DFT results

| Compound | Symmetry | Case | Method | Remark | Result |
|---|---|---|---|---|---|
| Co at the Σ11 (332)[1-10] symmetric tilt grain boundary in fcc Cu | - | substituting for Cu, 3.34 solute atoms per nm² | LDA + Landauer transport | the same calculation in r2SCAN missed its lab check on pure metals' clean boundaries; the solute hardly binds there; the solute's site lies off the boundary plane; what a magnetic solute adds depends strongly on the functional; may not be converged | segregation-induced change in GB specific resistance 0.14 fΩ m²; AR 0.318 fΩ m²; mean reflection coefficient for electrons 26.3 %; ballistic Landauer conductance per unit area 0.8280 ×10¹⁵ S/m² |
| F⁻-mediated splitting of Ge(SiH3)(OH)2-SiH3 (SiGe model cluster) at its Ge–Si bond under aqueous conditions | - | 2 further explicit waters, etchant at 1 mol/L, associative path | r2SCAN-D4/SMD//B3LYP-D4 | this method missed its lab check | ΔG of the product complex vs. separated reactants (25 °C) -15.3 kJ/mol |
| amorphous multicomponent oxide with In, Ga and Zn cations in a mole ratio of 2:1:1 | - | O atom (bonded to 2 In and 1 Zn; 3.33 Å from the defect) at interstitial H (charge +1; as a hydroxyl; nearest metals In at 2.4 Å, In at 2.5 Å, Ga at 2.6 Å, In at 2.8 Å and In at 3.0 Å) | DFT-r2SCAN | such values missed their lab check; a learned potential made the glass | C_Q(¹⁷O) 4.46 MHz; quadrupolar asymmetry 0.20 |
| gaseous ZrF3Cl | - | name: chlorotrifluorozirconium | PBE0-D3(BJ)//ωB97X-D3(BJ) | not checked against measurements | adiabatic ionization potential 11.84 eV; electron affinity (adiabatic) 0.85 eV; VDE of the anion 2.06 eV |
| HfO2 | Pca21 | C on O's site, in its lowest form at each charge | DD-r2SCAN | not checked against measurements | (1+/1-) charge transition level above the VBM 3.44 eV; pressure coefficient of ε(+1/-1) − E_V 6 meV/GPa; pressure coefficient of the depth of the (+1/-1) charge transition level below the conduction band edge 6 meV/GPa |
| amorphous multicomponent oxide with In, Ga and Zn cations in a mole ratio of 3:1:2 | - | In atom (bonded to 6 O; to 5 O without the defect; 2.58 Å from the defect) at interstitial H (charge +1; as a hydroxyl; nearest metals Zn at 2.5 Å, Ga at 2.5 Å, In at 2.6 Å, In at 2.8 Å and In at 2.9 Å) | DFT-r2SCAN | not checked against measurements; a learned potential made the glass; without the cell's charged background, about 0.2 eV higher per unit of positive charge; with the core hole its sign may differ | initial-state chemical shift of the In 1s binding energy from its mean in the defect-free film -0.02 eV; defect-induced initial-state shift in the In 1s binding energy of the same atom 0.20 eV |
| Rh on Ti's site in amorphous TiN | - | mean over sites | DFT-r2SCAN | a learned potential made the glass | Bader effective charge of Rh, positive for electron loss 0.09 e; V_B(Rh) 17.4 Å^3; m_Rh 0.0 Bohr magnetons; shortest interatomic distance from Rh 2.03 Å |
| gas-phase protolysis WH2Cp2 + N2H4 → WH2(NH2NH)Cp + CpH | - | - | ωB97M-V//ωB97X-D3(BJ) | - | quantum tunnelling correction factor at 100 °C from the Eckart model for the highest transition state 3; quantum tunnelling correction factor at 200 °C from the Eckart model for the highest transition state 2; quantum tunnelling correction factor at 300 °C from the Eckart model for the highest transition state 1.6; quantum tunnelling correction factor at 400 °C from the Eckart model for the highest transition state 1.4 |
| N-doped amorphous In-Zn-O (one N_O, In:Zn = 2:1) | - | - | DFT-HSE06 | a learned potential made the glass; not checked against measurements, and a related check on crystals missed | σ of ε(+1/-1) over sites 0.26 eV; standard deviation across defect sites of the +1/-1 thermodynamic transition level measured from the valence band edge 0.24 eV |
| CH3CH* → CH3* + CH* step on the Si-terminated IrSi(011) surface, indexed with b < a < c | - | - | RPBE//rev-vdW-DF2 | not checked against measurements | surface reaction energy ΔE, each adsorbate in its own cell 0.35 eV |
| I-atom loss on electron ionization of gaseous TiI2 (products: TiI⁺ + I + 2 e⁻) | - | - | PBE0-D3(BJ)//ωB97X-D3(BJ) | not checked against measurements; includes a large, rough spin-orbit shift | thermodynamic threshold energy at 0 K 10.44 eV |
| heavily doped InGaZnO4 (R3m) in which 3.1×10²¹ thallium atoms per cm³ replace 25% of the gallium atoms | - | crystal with Ga and Zn in separate layers, periodic array of neutral dopants, at the undoped r2SCAN lattice, no spin-orbit coupling | DFT-r2SCAN | the same calculation in HSE06 missed its lab check | theoretical doping-induced band gap change between the host-like band edges -0.356 eV |
| amorphous In-Zn-O with In:Zn = 1:2 | - | metal with a share of the trapped electrons at interstitial H (charge -1; with two electrons trapped on metals) | HSE06 on r2SCAN geometries | such values missed their lab check; a learned potential made the glass; most sites may ionize in a larger cell; most sites are probably less stable than at charge +1 | mean absolute ⁶⁷Zn quadrupolar coupling constant C_Q over 4 sites where that atom is Zn 18.5 MHz; minimum absolute nuclear quadrupole coupling constant C_Q of zinc-67 among 4 sites where that atom is zinc 15.6 MHz; highest absolute value of C_Q(⁶⁷Zn) across 4 Zn-occupied sites 23.4 MHz; variability (1 SD) in the magnitude of the ⁶⁷Zn QCC (C_Q) across 4 Zn-occupied sites 3.5 MHz |
| Co substituting for Ru at the Σ3 (112)[1-10] symmetric tilt grain boundary in CsCl-type RuAl | - | one solute atom per 0.87 nm² | DFT-PBEsol | not checked against measurements | effect of solute on work of separation, per solute atom, Rice-Wang (positive = cohesion-enhancing, negative = embrittling), ground-state solute site on either fracture surface -0.22 eV |
| Si | - | nearest-neighbor B_Si–Fe_i pair, charge +1, spin 2, about Cs symmetry, nucleus: Si with 4 Si at 2.36 to 2.40 Å and 1 Fe at 2.87 Å, 2.87 Å from the atom with the most spin, mean of 2 alike | DFT-HSE06 | the isotropic part lacks core polarization | ²⁹Si A-tensor principal component of least magnitude -5.35 MHz; ²⁹Si principal hyperfine coupling constant (intermediate in magnitude) -5.50 MHz; ²⁹Si HF tensor principal value A_ii (largest in magnitude) -7.25 MHz |
| clean W(110) | - | C atom (bonded to 2 C and S, and to W of the surface) of intact adsorbed PhSH, coverage 0.88 per nm² | r2SCAN ΔSCF on r2SCAN+rVV10 geometries | not checked against measurements; at best metastable, as a reacted form is lower | core-level C 1s binding-energy shift (relative to C bonded to 2 C and S in gaseous PhSH, after adding the adsorbate-free surface's work function) -1.54 eV; initial-state part of the C 1s shift (relative to C bonded to 2 C and S in gaseous PhSH, after adding the adsorbate-free surface's work function) 1.38 eV; final-state (screening) part of the C 1s shift (relative to C bonded to 2 C and S in gaseous PhSH, after adding the adsorbate-free surface's work function) -2.92 eV |
| GaAs (gallium arsenide) | - | Cu_i defect, in its lowest form at each charge | DFT-HSE06 | - | ΔV_rel (q = +1, E_F = E_V) 10.0 Å^3; relaxation volume ΔV_rel of the +1 charge state, Fermi energy at the conduction band edge 28.7 Å^3; formation energy shift per percent of tensile biaxial (001) strain, q = +1, at E_F = E_V -52 meV/%; dE_f/dε (uniaxial stress ∥ [110], tensile ε > 0, q = +1, E_F = E_VBM) -25 meV/% |
| CN adsorbed on Si-terminated tetragonal WSi2(112) | - | 1.24 nm² cell | rev-vdW-DF2 | the surface itself rearranges; lies above a mixture of thinner and denser layers in rev-vdW-DF2 | work function of the adsorbate-covered surface at 6.4 per nm² 6.79 eV; Δq_Bader per adsorbate (mean, negative for electron gain) at 6.4 nm⁻² -1.36 e; work function of the adsorbate-covered surface at 8.0 per nm² 7.46 eV; Δq_Bader per adsorbate (mean, negative for electron gain) at 8.0 nm⁻² -1.22 e |
| Si(OEt)4 adsorbed on hydroxylated monoclinic ZrO2(-111), with 4.5 bridging OH per nm² | - | coverage 0.75 per nm², intact | RPBE-D3//r2SCAN+rVV10 | not checked against measurements; a bond of the surface opens | adsorption energy (negative if bound) -1.87 eV |
| initially bare amorphous InGaZnO4, after adsorbing 1.7 HBr per nm² | - | 1.16 nm² cell | r2SCAN+rVV10 | a rebuilt layer, which a real surface needn't reach; one patch of a glass that a learned potential made | change in vacuum level on surface modification, aligned to the potential in the slab interior 0.14 eV |
| O vacancy with 2 added H atoms near the amorphous Al2O3/amorphous InGaZn4O7 interface | - | 0.1 Å into the amorphous Al2O3 from interface 1 | DFT-HSE06 | one site in one model; a nearby site is lower; a lower state of another sort isn't counted; a lower structure may be missing; not checked against measurements | total detachment energy of 2 H to free atoms at unchanged charge state +2 5.42 eV; E_b relative to 2 free H atoms (positive if bound), E_F at the CBM of a-InGaZn4O7 5.42 eV |
| the aqueous cleavage of the Al-O bond of Al(OH)2(H2O)-OSi(OH)3 (a cluster model of a silicate of Al) by NH3 | - | 3 further explicit waters, etchant at 1 mol/L, a path on which the metal first binds the new group | ωB97M-V/C-PCM//B3LYP-D4 | this method missed its lab check; the change with temperature is unreliable; the metal has fewer neighbors than in many solids, so may react far more easily than its film; the metal may hold too few waters; ωB97M-V's barriers on metals are below measured ones; forms with a further bridge, which can be much lower, were left out | per-bond log10 TST rate (rate in s⁻¹) for 1 M etchant at T = 80 °C 4.9 |
| 2H-WSe2 | P63/mmc | interstitial Au | G₀W₀@r2SCAN + r2SCAN+rVV10 relaxation energies | a lower state may be missing; spin-orbit coupling matters here, and is left out; less sure for a partly filled d or f shell; a charge may not be stable; not converged with the cell's size; not checked against measurements | (1+/0) charge transition level above the VBM 1.11 eV; (0/1-) charge transition level above the VBM 1.27 eV |
| gas-phase dissociative electron attachment e⁻ + MnCp(OH) → MnCp + OH⁻ | - | - | r2SCAN-D4//ωB97X-D3(BJ) | not checked against measurements | thermodynamic threshold energy at 0 K 2.41 eV |